Simulation summary

## Σ53 (6-41)[11-2] symmetric tilt grain boundary in bcc W
r2SCAN + Landauer transport results
remark: this method missed its lab check; may not be converged
RA: 1.30 fΩ m²
electron reflection coefficient R (mean): 52.0 %
Landauer conductance divided by cross-sectional area: 0.3990 ×10¹⁵ S/m²

## the Σ93 (825)[11-2] symmetric tilt grain boundary in fcc Ir
r2SCAN + Landauer transport results
remark: this method missed its lab check; may not be converged
RA: 0.653 fΩ m²
electron reflection coefficient R (mean): 56.9 %
Landauer conductance divided by cross-sectional area: 0.8707 ×10¹⁵ S/m²